Simulation summary

Q: What does r²SCAN give for Zr4ReZn3 (P4/mmm)?
A: The Zr–Re nearest-neighbor distance is 2.83 Å and the Zr–Zn nearest-neighbor distance is 2.88 Å.

Q: What does r²SCAN give for ScRu2In (Fm-3m)?
A: The Ru–In nearest-neighbor distance is 2.77 Å and the Sc–Ru nearest-neighbor distance is 2.77 Å.

Q: What does r²SCAN+rVV10 give for Na2Pb(OH)6 (R-3)?
A: The O–H nearest-neighbor distance is 0.97 Å, the Pb–O nearest-neighbor distance is 2.18 Å and the Na–O nearest-neighbor distance is 2.37 Å.

Q: What does r²SCAN+rVV10 give for TlPdNpTe3 (P21/m)?
A: The Pd–Te nearest-neighbor distance is 2.65 Å, the Np–Te nearest-neighbor distance is 3.06 Å and the Tl–Te nearest-neighbor distance is 3.38 Å.

Q: What does r²SCAN give for Li9SrCd3 (C2/m)?
A: The Li–Cd nearest-neighbor distance is 2.86 Å, the distance between nearest lithium atoms is 2.90 Å and the Li–Sr nearest-neighbor distance is 3.52 Å.

Task: estimate the r²SCAN result for Y3Al2Sn4 (C2/m).
Answer: Al–Sn nearest-neighbor distance 2.78 Å and Y–Sn nearest-neighbor distance 3.04 Å

Task: estimate the r²SCAN result for CaZnIn (P63/mmc).
Answer: Zn–In nearest-neighbor distance 2.72 Å and Ca–Zn nearest-neighbor distance 3.29 Å

Task: estimate the r²SCAN result for Gd2Sc2Ge2O (I4/mmm).
Answer: Sc–O nearest-neighbor distance 2.12 Å, Gd–O nearest-neighbor distance 2.76 Å and Sc–Ge nearest-neighbor distance 2.91 Å

Q: What does r²SCAN give for Ca2YRuO6 (P21/c)?
A: The Ru–O nearest-neighbor distance is 1.95 Å, the Y–O nearest-neighbor distance is 2.22 Å and the Ca–O nearest-neighbor distance is 2.33 Å.

Task: estimate the r²SCAN result for Ag4SF3 (P2/c).
Answer: Ag–F nearest-neighbor distance 2.37 Å and Ag–S nearest-neighbor distance 2.50 Å

Q: What does r²SCAN give for CaMgCu2Ga2 (P-3m1)?
A: The Cu–Ga nearest-neighbor distance is 2.46 Å, the Mg–Cu nearest-neighbor distance is 2.75 Å and the Ca–Ga nearest-neighbor distance is 3.20 Å.

Q: What does r²SCAN give for Nb2Ru3Al (Cmmm)?
A: The Nb–Ru nearest-neighbor distance is 2.66 Å and the Ru–Al nearest-neighbor distance is 2.66 Å.